DFT results

When O interstitial near SiO₂ on polar-face 4H-SiC (5.0 Å into the amorphous SiO2 from interface 2, the C face, (000-1), of 4H-SiC against SiO2, bonded to 2 Si at charge 0, bonded to 2 Si at charge -2) is calculated with hybrid DFT (HSE06) (remark: one site in one model; its depth differs with its charge; this method missed its lab check), the thermodynamic transition level ε(0/-1) relative to the 4H-SiC valence band maximum is 2.02 eV, the E_CBM − ε(0/-1) in 4H-SiC is 1.11 eV, the thermodynamic transition level ε(0/-1) relative to the valence band maximum of amorphous SiO₂ is 4.19 eV and the (0/-1) charge transition level below the CBM of amorphous SiO₂ is 3.28 eV.